Formula & Method & net spin moment [μB per atom] \\
\hline
CdCl2-type CoCl$_{2}$ & HSE06 hybrid DFT & 1.0 \\